Calculated properties

compound  space group  method  E_hull [meV/atom]  crystallographic density D_x [g/cm^3]  formation energy with SOC [eV atom⁻¹]
Zn₂NiTa₂O₈  C2/c, no. 15  r2SCAN+U  9  7.83  -2.450